When decohesion between adjacent (111) planes in N1 Ti1 (Fm-3m, #225) (cleaved between atomic layers 1.22 Å apart, one surface N-terminated and the other Ti-terminated) is calculated with r2SCAN meta-GGA, the number of broken bonds per unit area is 38.7 per nm² and the longitudinal elastic constant normal to the plane is 542 GPa.
When the reaction Zr(HCOO)3* + F* + HCOOH(g) → Zr(HCOO)4* + HF(g) at a top Zr atom (originally bonded to 6 F) on β-ZrF4 (100) surface (periodic surface cell, 1.54 nm² in area) is calculated with ωB97M-V//r²SCAN+rVV10 (remark: not checked against measurements; a state may be metastable), the reaction energy of the ligand's uptake is 0.59 eV.
When gaseous RuH(CO)⁺ (triplet, cation of: carbonylhydridoruthenium) is calculated with ωB97X-D3(BJ), the harmonic wavenumber of normal mode 1 of 6 in order of increasing frequency is 366 cm^-1, the harmonic wavenumber of normal mode 2 of 6 in order of increasing frequency is 379 cm^-1, the harmonic wavenumber of normal mode 3 of 6 in order of increasing frequency is 460 cm^-1, the harmonic wavenumber of normal mode 4 of 6 in order of increasing frequency is 680 cm^-1, the harmonic wavenumber of normal mode 5 of 6 in order of increasing frequency is 2206 cm^-1 and the harmonic wavenumber of normal mode 6 of 6 in order of increasing frequency is 2266 cm^-1.
We ran RPBE on rescaled rev-vdW-DF2 geometries on Zn_Rh in RhAl(110) (Al/Rh-terminated, site depth 4.3 Å) (remark: the same calculation in rev-vdW-DF2 missed its lab check on pure metals) and found that its E_sub (Zn replacing Rh, solid Zn and Rh as references) is 2.55 eV.
We ran ωB97M-V//PBE0-D3(BJ) on the gas-phase reaction Ir(allyl)(C2H4)2 → Ir(C2H4)2 + allyl (remark: not checked against measurements) and found that its bond dissociation energy at 298 K (as an enthalpy) is 259.0 kJ mol⁻¹, its ΔrG (298 K, 1 bar) is 202 kJ mol⁻¹, its ΔrG (500 K, 1 bar) is 163 kJ mol⁻¹ and its ΔrG (700 K, 1 bar) is 125 kJ mol⁻¹.
When polar orthorhombic (Pca21) ZrO2 with Sb on 18.8% of the cation sites and compensating vacancies on 4.69% of the O sites (stress-free, one quasi-random Zr26Sb6O61 cell, single domain, axis 1 the long one and 3 along the polarization as counted from fluorite) is calculated with r²SCAN+rVV10 (remark: not checked against measurements), the e33 is -0.92 C/m², the e31 is -1.51 C/m², the e32 is -1.27 C/m², the e15 is -0.39 C/m² and the e24 is 0.47 C/m².
We ran HSE06-D3(BJ)//r²SCAN+rVV10 on an inhibitor layer of 1-hexyne (bound by BuCCH + OH* → C6H9* + H2O) on non-crystalline HfO2 with 6.7 surface OH groups per square nanometer (1.19 nm² of surface per supercell) (remark: r2SCAN+rVV10 missed its lab check on layers' densities and losses; one patch of a glass that a learned potential made; the full layer is unfavourable at 200 °C and 100 Pa) and found that its incremental reaction energy per molecule from 4.2 to 5 molecules per nm² is 0.71 eV and its incremental reaction energy per molecule from 5 to 5.9 molecules per nm² is 1.04 eV.
When the O(N)–N(i) center in wurtzite GaN (charge-state-specific ground-state geometry) is calculated with HSE06 hybrid DFT (remark: not checked against measurements), the ΔEf (q = 0) at a hydrostatic volume change ΔV/V0 = -1.5% is 197 meV, the ΔEf (q = 0) at a hydrostatic volume change ΔV/V0 = +1.5% is -190 meV, the change in defect formation energy at -2% biaxial strain in the (001) plane for charge state 0 is 149 meV, the change in defect formation energy at +2% biaxial strain in the (001) plane for charge state 0 is -415 meV, the formation energy at -1% strain under [100] uniaxial stress relative to the unstrained crystal, charge state 0, energetically most favourable orientation is -2 meV and the formation energy at +1% strain under [100] uniaxial stress relative to the unstrained crystal, charge state 0, energetically most favourable orientation is -67 meV.
When H2O2 on clean Si(100)-p(2×2) with buckled dimers (molecular adsorbate, areal density 0.85 nm⁻²) is calculated with RPBE-D3//r²SCAN+rVV10 (remark: the same calculation in r2SCAN+rVV10 missed its lab check; at best metastable, as a reacted form is lower in r2SCAN+rVV10), the E_slab+ads − E_slab − E_ads,free is -0.74 eV.
We ran DD-r²SCAN on the Na(i) defect in alpha-quartz SiO2 (M_tot = 1 μ_B at q = 0, M_tot = 0 μ_B at q = -1, metastable state at q = 0) (remark: one charge is never the lowest (negative U)) and found that its (0/-1) level relative to the valence band maximum is 7.41 eV and its (0/-1) level's depth below the conduction band minimum is 3.17 eV.
When gaseous Ru(chd)(CO)2 (name: dicarbonyl(1,3-cyclohexadiene)ruthenium) is calculated with PBE0-D3(BJ)//ωB97X-D3(BJ) (remark: not checked against measurements), the vertical IE is 7.88 eV, the IE_ad is 6.86 eV, the EA_vert is 0.92 eV, the adiabatic EA is 1.23 eV and the vertical detachment energy of the anion is 1.45 eV.
We ran TASK on oxygen vacancy with incorporated nitrogen near the interface between amorphous SiO2 and the amorphous InGaZnO4 beneath it (z = 1.3 Å into amorphous InGaZnO4, with z = 0 at interface 1) (remark: one site in one model; a metastable level in HSE06; the glass itself may hold the carrier; includes a wider rearrangement of the stack; the same calculation in HSE06 missed its lab check) and found that its trap energy ET − EV for the +2/+1 transition, with respect to the a-InGaZnO4 valence band is 0.87 eV.